Computed values

1. Pb<sub>3</sub>Bi<sub>2</sub>Sb<sub>4</sub>Te<sub>12</sub>, nanosheet: DFT-r2SCAN (remark: doubtful: the cell and its end members may not have kept one structure) E<sub>mix</sub> (reference: PbBi<sub>2</sub>Te<sub>4</sub> and PbSb<sub>2</sub>Te<sub>4</sub> sheets of the same type) -0.989 meV/atom
2. Pb<sub>3</sub>Bi<sub>5</sub>SbTe<sub>12</sub>, nanosheet: DFT-PBEsol (remark: doubtful: the cell and its end members may not have kept one structure) E<sub>mix</sub> (reference: PbBi<sub>2</sub>Te<sub>4</sub> and PbSb<sub>2</sub>Te<sub>4</sub> sheets of the same type) -0.195 meV/atom